Formula & Theory & Energy of the nonpolar reference structure relative to the polar phase [meV/atom] \\
\hline
27R-SiC & r²SCAN & 641 \\